Calculated properties

trigonal potassium palladium carbide (K₂PdC₂) [P-3m1, trigonal] by hybrid DFT (HSE06) -> ΔHf 0.0 eV/atom
rhombohedral silver technetium chloride (Ag₂TcCl₆) [R-3, rhombohedral], (01-15) slab by r2SCAN+rVV10 -> E_surf 0.3 J/m2
TiAuGa2 [P4/mmm], (101) surface by DFT (r2SCAN) -> work function φ 4.4 eV
diamond (C) by hybrid DFT (HSE06) -> calculated direct gap Eg^dir 7.03 eV, theoretical density 3.58 g/cc, signed distance to the hull of all other phases (positive above) 63 meV/atom; vs experiment: smallest direct gap = 7.3 eV (diamond, Γ25'v to Γ15c), density = 3.51 g/cm³ (diamond, type IIa)
cubic In₄SbP₃ [P-43m, cubic], (331) slab by r2SCAN+rVV10 (remark: may be polar) -> E_surf 0.9 J/m2
Cs2GeCl6 [Fm-3m] by rev-vdW-DF2 -> ΔHf -1.6 eV/atom; vs experiment: formation enthalpy = -1451 kJ/mol (single crystal, 298 K)
monoclinic Gd₂Mo₃O₁₂ by DFT (r2SCAN) (remark: without scattering by spins) -> aa component of the lattice thermal conductivity tensor at 300 K (BTE with r2SCAN force constants) 0.93 W/m-K, κL along b at 300 K (r2SCAN, phonon BTE) 1.05 W/m-K, κL along c at 300 K (r2SCAN-BTE) 0.97 W/m-K, average LTC at 300 K excluding isotope scattering, from r2SCAN Boltzmann transport calculations 0.98 W/m-K, lattice thermal conductivity along the most conductive direction at 300 K (BTE, r2SCAN) 1.05 W/m-K
Cu2GeTe2S [Imm2] by r2SCAN+rVV10 -> phonon mean free path at which the normalized cumulative κL reaches 0.5 (BTE with r2SCAN, T = 300 K) 59.4 nm, four-phonon contribution to the total scattering rate of heat-carrying phonons at 300 K (BTE, r2SCAN) 11.5 %